compound	symmetry	system	measured	theory	remark	electron affinity (EA) [eV]
orthorhombic Ta2O5 (ditantalum pentoxide)	Pmma, No. 51	(203)-oriented surface, terminated by 2 O, with TaO2 beneath, from the bulk band edges	Ta2O5 (phase not stated): electron affinity = 3.3 eV	r2SCAN meta-GGA	-	3.98
monoclinic Ca2SiF8(001) surface	C2/m, No. 12	Ca-terminated, with 3 F beneath, from the bulk band edges	-	r2SCAN meta-GGA	-	-0.62
Tl2CdSnTe4	I-42m	(110) surface, ending in half a plane of Tl over Te, from the bulk band edges	-	r2SCAN+rVV10	-	3.83
hexagonal Sr4Zn3F14(11-20) surface	P-62m, No. 189	terminated by 2 F, with 2 F and Sr4F2 beneath, from the bulk band edges	-	r2SCAN meta-GGA	-	1.94
hetaerolite (zinc manganese oxide)	-	(001)-oriented surface, terminated by a half-occupied layer of Zn, with Mn2O4 beneath, from the bulk band edges	-	HSE06 hybrid DFT	-	3.40
rhombohedral Ba4IrO6(10-11) surface	R-3c, No. 167	terminated by a half-occupied layer of O, with a half-occupied layer of Ir, a half-occupied layer of O and Ba beneath, from the bulk band edges	-	r2SCAN meta-GGA	-	2.86
trigonal SrMn2Sb2(20-21) surface	P-3m1, No. 164	terminated by a half-occupied layer of Sr, with Mn beneath, from the bulk band edges	-	r2SCAN+rVV10	-	2.90
type-II clathrate germanium(111) surface	-	terminated by 6 Ge, with 3 Ge beneath, from the bulk band edges	Ge (diamond, Fd-3m): electron affinity = 4 eV (300 K)	r2SCAN meta-GGA	-	4.27
monoclinic wolframite scandium orthoniobate(010) surface	-	terminated by 2 O, with Sc beneath, from the bulk band edges	-	r2SCAN meta-GGA	-	3.31
tetragonal Mg3BN3 (magnesium boronitride)	P4/mmm, No. 123	(100)-oriented surface, terminated by a half-occupied layer of Mg2N, with MgBN2 beneath, from the bulk band edges	-	r2SCAN meta-GGA	-	2.26
fibrous red elemental phosphorus(-111) surface	P-1, No. 2	terminated by 12 P, with P beneath, from the bulk band edges	-	HSE06 hybrid DFT	-	3.64
LiLa2OsO6	P21/c	(001) surface, ending in half a plane of La2O2 over 2 O, LiOs, 2 O, La2O2 and 2 O, from the bulk band edges	-	HSE06 hybrid DFT	-	1.48
tetragonal Ba3Si4(100) surface	P42/mnm, No. 136	terminated by a half-occupied layer of Ba, with Si beneath, from the bulk band edges	-	r2SCAN meta-GGA	The ionisation energy lies outside the usual range, so it may be wrong	1.63
CaSi2B2O8	Pnma	(101) surface, ending in 2 O over Ca, from the bulk band edges	-	r2SCAN meta-GGA	-	1.14
triclinic C12H12Dy2N2O16(100) surface	P-1, No. 2	terminated by H (out of CH), with H (out of HN), H, a half-occupied layer of O, N (out of HN), C, C, CHO (out of CH2O) and 2 O beneath, from the bulk band edges	-	r2SCAN+rVV10	4f levels left out	2.24
orthorhombic AgGaTeSe(011) surface	I212121, No. 24	Ag-terminated, with Te beneath, from the bulk band edges	-	r2SCAN+rVV10	-	4.43